## a (001) superlattice of rutile TiO2 and SnO2, 2 and 1 cation planes in turn, stress-free
HSE06 on r2SCAN+rVV10 geometries results
remark: not checked against measurements; the rutile cell can't hold a distortion that may lower it
energy with respect to 0.667 rutile TiO2 + 0.333 rutile SnO2: 86.2 meV per formula unit